Calculated properties

Q: What does spin-polarised G0W0@r2SCAN give for Ni7MnO8 in Fm-3m, cubic (start: r²SCAN)?
A: The G0W0 quasiparticle energy of the lowest unoccupied d level measured from EC (r2SCAN start) is 0.00 eV.

Q: What does spin-polarised G0W0@r2SCAN give for NiAlO(AsO4) in C2/c, monoclinic (start: r²SCAN)?
A: The G0W0 quasiparticle energy of the lowest unoccupied d level measured from EC (r2SCAN start) is 0.00 eV.

Task: estimate the spin-polarised G0W0@r2SCAN result for βII-Li2CoSiO4 (start: r²SCAN).
Answer: G0W0 quasiparticle energy of the lowest unoccupied d level measured from EC (r2SCAN start) 0.03 eV

Task: estimate the spin-polarised G0W0@r2SCAN result for triclinic CuWO4 in P-1, triclinic (start: r²SCAN).
Answer: G0W0 quasiparticle energy of the lowest unoccupied d level measured from EC (r2SCAN start) 0.00 eV

Q: What does spin-polarised G0W0@r2SCAN give for Mn2ScSbO6 in P1 (start: r²SCAN)?
A: The G0W0 quasiparticle energy of the lowest unoccupied d level measured from EC (r2SCAN start) is 1.17 eV.

Q: What does spin-polarised G0W0@r2SCAN give for Mn(SeO3)(SeO4) in P-3, trigonal (start: r²SCAN)?
A: The G0W0 quasiparticle energy of the lowest unoccupied d level measured from EC (r2SCAN start) is 0.00 eV.

Task: estimate the spin-polarised G0W0@r2SCAN result for YVO3 in Pnma (start: r²SCAN).
Answer: G0W0 quasiparticle energy of the lowest unoccupied d level measured from EC (r2SCAN start) 0.00 eV

Q: What does spin-polarised G0W0@r2SCAN give for MnCrHfO7 in P-3, trigonal (start: r²SCAN)?
A: The G0W0 quasiparticle energy of the lowest unoccupied d level measured from EC (r2SCAN start) is 0.00 eV.